DFT results

Y2Cu2O2TeSe (P4mm), electrons; HSE06 + spin-orbit coupling; S at carrier concentration 1e+18 cm⁻³ and T = 900 K -542 μV/K; S at carrier concentration 1e+19 cm⁻³ and T = 900 K -349 μV/K; S at carrier concentration 1e+20 cm⁻³ and T = 900 K -192 μV/K; S at carrier concentration 1e+21 cm⁻³ and T = 900 K -130 μV/K